DFT results

Task: estimate the HSE result for Au substituting for Ge in chalcopyrite magnesium germanium diphosphide (site fraction 1/8) (remark: doubtful: it includes the strain energy of another functional's geometry).
Answer: ΔE_sub 3.1 eV

Task: estimate the HSE06+D3(BJ) result for Cl substituting for Te (next to 3 Bi and 3 Sb) in BiSb3Te3 (C2/m) (1 in 18) (remark: doubtful: it includes the strain energy of another functional's geometry).
Answer: ΔE_sub -0.2 eV

Q: What does PET-MAD-S 1.6 (machine-learned potential) give for W substituting for Nb (next to 3 C and 3 N) in hexagonal Nb₂TaCN₂ (#187) (site fraction 1/16)?
A: The ΔE_sub is 1.9 eV.

Q: What does r²SCAN give for Ba substituting for Cs in hexagonal AuAgCs₂Te₂ (#187) (site fraction 1/8)?
A: The ΔE_sub is -0.3 eV.